First-principles data

crystal	system	functional	remark	result
splitting of Ni(CO)3* into Ni(CO)2* and CO* on the NiSi2(111) surface with silicon as the outermost layer	-	optB88-vdW//rev-vdW-DF2	the same calculation in rev-vdW-DF2 missed its lab check; the saddle has no imaginary mode on a rigid slab; the top lies below the separated reactants or products	activation barrier from the adsorbed reactant 0.26 eV
elementary step SiCl4* → SiCl3* + Cl* on the Ru/Si-terminated (110) surface of RuSi in the CsCl structure type	-	optB88-vdW//rev-vdW-DF2	the same calculation in rev-vdW-DF2 missed its lab check; DFT didn't follow the whole path	activation barrier from the adsorbed reactant 0.72 eV; energy of the transition state relative to the gas-phase reactant 0.21 eV
reaction PhEt* → cyclo[C(CHCH3)CHCHCHCHCH]* + H* on Mo(111)	PhEt: ethylbenzene	optB88-vdW//rev-vdW-DF2	the same calculation in rev-vdW-DF2 missed its lab check	activation barrier from the adsorbed reactant 0.30 eV; energy of the transition state relative to the gas-phase reactant -1.58 eV
dissociation of adsorbed cyclo[C(CH2CH3)CH2CH2CH2CH] into cyclo[C(CH2CH3)CH2CH2CHCH]* and H* on Ir(111)	-	r²SCAN+rVV10//rev-vdW-DF2	the same calculation in rev-vdW-DF2 missed its lab check	activation barrier from the adsorbed reactant 0.39 eV; energy of the transition state relative to the gas-phase reactant -1.44 eV
surface dissociation step OSiO* + * → SiO* + O* on Al/Ni-terminated NiAl(110)	-	rev-vdW-DF2	this method missed its lab check	activation barrier from the adsorbed reactant 0.84 eV
elementary step Mo(NH2)(CO)2* → Mo(CO)2* + NH2* on the Mo/N termination of β-Mo2N(001)	-	optB88-vdW//rev-vdW-DF2	the same calculation in rev-vdW-DF2 missed its lab check; the surface itself rearranges	activation barrier from the adsorbed reactant 1.33 eV
decomposition of surface-bound NH2 to surface-bound NH and hydrogen adatom on Cu(111)	-	optB88-vdW//rev-vdW-DF2	the same calculation in rev-vdW-DF2 missed its lab check	activation barrier from the adsorbed reactant 1.49 eV
the reaction TaNBr3* → TaBr3* + N* on N-terminated ε-TaN(10-11)	-	optB88-vdW//rev-vdW-DF2	the same calculation in rev-vdW-DF2 missed its lab check; the saddle has no imaginary mode on a rigid slab; the barrier may be too low, as DFT didn't follow the whole path	activation barrier from the adsorbed reactant 1.71 eV
the reaction Ru(cymene)(chd)* → Ru(chd)* + cymene* on Ru(0001) precovered with 0.6 cymene per nm²	1.59 nm² cell, chd: 1,3-cyclohexadiene, cymene: p-cymene	optB88-vdW//rev-vdW-DF2	the same calculation in rev-vdW-DF2 missed its lab check on clean surfaces' barriers; the barrier may be too high, as the path starts above the reactants' lowest state	activation barrier from the adsorbed reactant 0.94 eV
elementary step CH3CHCH2* + * → CH3CCH2* + H* on θ-CuAl2(001) with Al termination	-	optB88-vdW//rev-vdW-DF2	the same calculation in rev-vdW-DF2 missed its lab check	activation barrier from the adsorbed reactant 1.25 eV; energy of the transition state relative to the gas-phase reactant 0.10 eV
reaction Al(CH3)* → Al* + CH3* on Al-terminated RuAl(100)	-	RPBE//rev-vdW-DF2	-	activation barrier from the adsorbed reactant 0.21 eV
splitting of adsorbed SiH3Br into adsorbed SiH3 and one bromine adatom on the silicon-terminated (10-11) plane of hexagonal MoSi2	-	optB88-vdW//rev-vdW-DF2	the same calculation in rev-vdW-DF2 missed its lab check; the saddle is mainly another motion than the bond's breaking; further bonds break past the saddle	activation barrier from the adsorbed reactant 0.24 eV; energy of the transition state relative to the gas-phase reactant -0.22 eV